crystal, symmetry, method, average volume per atom [Å^3/atom]
CrRuBr6, "P-62m, no. 189", r2SCAN+U+rVV10, 27.2